CdHg2ZnTeS3 [Amm2] was studied in PBEsol, where its volume equals 26 Å³ per atom.
Within LDA, ZnMgY4 [#123] is found to have a volume of 25 Å³ per atom.